Computed values

* gaseous MoOCl2: r2SCAN-D4//PBE0-D3(BJ) energy of the broken-symmetry singlet relative to the triplet 17.3 kJ/mol
* wurtzite-type Al0.75Sc0.25N with boron substituted on 12.5% of the cation sites, cell and ions relaxed to zero stress, single Al30Sc12B6N48 SQS cell: HSE06 on r2SCAN+rVV10 geometries (remark: this method missed its lab check) calculated band-gap energy (counting any defect levels) 3.3 eV
* gaseous Ti(OMe)3⁻, singlet, anion of: trimethoxotitanium: PBE0-D3(BJ)//ωB97X-D3(BJ) (remark: more diffuse functions might bind the anion more) E(triplet) − E(singlet) 0.11 eV
* the gas-phase dissociative ionization e⁻ + Ru(EtCp)(CO)2 → Ru(CO)2 + EtCp⁺ + 2 e⁻: ωB97M-V//ωB97X-D3(BJ) (remark: not checked against measurements; a ground state's spin is unsure) thermochemical threshold at 0 K 12.10 eV
* the gas-phase oxidative addition Ru(C6H6) + HCl → RuH(C6H6)Cl: ωB97X-V Ru partial charge in the first reactant (Hirshfeld scheme) 0.20 e
* gaseous SiF3CH3: PBE0-D3(BJ) dipole moment μ 2.43 D, ε_HOMO -10.46 eV, calculated ε_LUMO − ε_HOMO 10.09 eV, zero-point vibrational energy 121.4 kJ mol⁻¹, standard entropy S° at 298 K 315 J/(mol K)
* the aqueous cleavage of the Si-C bond of Si(OH)3-CH2SiH3 (a cluster model of SiC or SiCO) by acid hydrolysis with H3O⁺, 3 further explicit waters, etchant at 1 mol/L, an alternative to the lowest path found, direct path with no adduct: LC-ωPBE-D3(BJ)/SMD//B3LYP-D4 (remark: this method missed its lab check; probably too high, as the hydronium must stay beside the bond) Gibbs free energy barrier at 25 °C (largest rise from the reactants or any preceding minimum) 165.8 kJ mol⁻¹
* freestanding HfO2 membrane with (001) faces and 6 cation layers, derived from the monoclinic P21/c polymorph, biaxially strained by +3%, no adsorbates: r2SCAN+rVV10 (remark: not checked against measurements; the k-mesh can miss a band edge) average ionization potential of the two surfaces 7.19 eV, electron affinity averaged over both surfaces 2.85 eV, calculated band-gap energy (counting any surface states) 4.3 eV